First-principles data

Task: estimate the hybrid DFT (HSE06) result for Tl2SBr3Cl3 [Fmm2] (remark: doubtful: the cell and its end members may not have kept one structure).
Answer: mixing energy relative to Tl2SCl6 and Tl2SBr6 in the Fm-3m structure 2.273 meV atom⁻¹